DFT results

Formula	Case	Method	Remark	d_min(Si–Ni) [Å]	Largest bond length d(Si–Ni) [Å]	r(Si-Si) [Å]	Interatomic distance of the Si-N bond (substrate to adsorbate) [Å]
pristine (010) facet of Pnma NiSi (smallest lattice constant b)	surface Si atom (bonded to 4 Ni and Si, and to N of the adsorbate; 0.1 Å above the adsorbate-free surface's top heavy atom; one of 2 alike) beside reacted Ta(NMe2)5 (split into C8H24N4Ta (on Ni and Si) and C2H6N (on Ni and Si)), adsorption density 0.44 nm⁻²	r2SCAN+rVV10	the thin slab distorts; the surface is metastable, as it has a lower form; other products may be lower	2.25	2.46	2.58	1.83